{"compound": "reaction Ta((CH3)3CN)(N(CH3)2)3(NH3)* → Ta((CH3)3CN)(N(CH3)2)3* + NH3* on N-terminated ε-TaN(10-11)", "method": "rev-vdW-DF2", "Ta-N distance in the transition state (breaking bond) [Å]": 3.24, "magnitude of the transition state's imaginary frequency (rigid slab) [cm-1]": 146, "net Bader charge on the adsorbate in the transition state [e]": -0.17, "zero-point correction to the forward barrier [eV]": -0.05}